Computed values

the product complex of the gas-phase protolysis Ru(Me-amd)2(CO)2 + CH3CH(CH3)OH → Ru(CH3CH(CH3)O)(Me-amd)(CO)2 + HMe-amd (singlet; HMe-amd: N,N'-dimethylacetamidine, Me-amd: N,N'-dimethylacetamidinate) was studied in r²SCAN-D4//ωB97X-D3(BJ) (remark: not checked against measurements), where its H_rel (298 K, separated reactants as zero) equals -62.2 kJ mol⁻¹.
Within r²SCAN-D4//ωB97X-D3(BJ), the reactant complex of the gas-phase ligand exchange Ti(CH3CH(CH3)O)4 + SiH2Cl2 → Ti(CH3CH(CH3)O)3Cl + SiH2ClOCH(CH3)2 (spin singlet) (remark: not checked against measurements) is found to have a H_rel (298 K, separated reactants as zero) of -24.8 kJ mol⁻¹.